Computed values

Mg2CoBr6 (P-31m), sheet, 2 layers
functional: rev-vdW-DF2
remark: doubtful: the run may have ended in a false, metastable or unconverged electronic or spin state
workfunction: 6.20 eV

Zr4RhGa (I422, tetragonal), (100) surface, 16.6 Å thin film
functional: DFT-HSE06
workfunction: 3.31 eV